First-principles data

compound	space group	case	theory	remark	work function [eV]	measured
gamma-P3N5	Imm2	(100) surface, 6.5 Å film	PBE+D4	-	6.63	-
RuIr	P-6m2	(11-20) surface, 5.5 Å film	rVV10	-	4.97	-
IrPtSi2 (010) surface	Pmc2_1	film 18.1 angstroms in thickness	DFT (PBEsol)	-	4.76	-
In3TeSeS	P3m1	(11-20) surface, 8.3 Å film	DFT (PBE)	-	4.21	-
L10 NiFe (110) surface	P4/mmm	film 10.5 angstroms in thickness	DFT (PBE)	-	4.32	-
CoAl3 (110) surface	P4/mmm	film 9.7 angstroms in thickness	DFT (PBE)	-	4.50	-
HfN (10-10) surface	P6_3/mmc	film 5.5 angstroms in thickness	vdW-DF2	-	3.63	HfN (Fm-3m): work function 3.7 eV
Bi3SbTe6	-	neutral tellurium on the bismuth site (Te_Bi) (site 1 of 3) in a sheet, 20 atoms per supercell	DFT-LDA	-	4.79	-
Ti2Mo3	C2/m	(100) surface, 12.7 Å film	RPBE	-	2.69	-
TiW2Se3Te3	-	sheet	HSEsol	doubtful: this k-mesh is coarse for a metal	5.07	-
LaYAl6	P-6m2	(11-20) surface, 12.9 Å film	DFT (r2SCAN)	-	3.65	-
C54 TiGe2 (001) surface	-	film 8.8 angstroms in thickness	DFT (PBEsol)	-	3.99	-